DFT results

| Formula | System | Method | Remark | Wall energy (negative if stripes are preferred) [meV/Å] | Wall width (from the steepest gradient between rows) [Å] | Peak polar displacement between the walls as a share of the uniform layer's |
|---|---|---|---|---|---|---|
| uncharged 180° domain wall in an NbOI2-type monolayer of NbOBr2 | started within a pair of chains, two walls per 4 cells | PBEsol | not checked against measurements; the wall may be at a saddle, and functionals differ widely | 0.72 | 3.1 | 1 |
| uncharged 180° domain wall in a CuInP2S6-type monolayer of CuInP2Se6 | at +4% biaxial strain, started between two rows of mobile ions, two walls per 4 cells | LDA | not checked against measurements; the wall may be at a saddle, and functionals differ widely | -9.04 | 5.7 | 1.03 |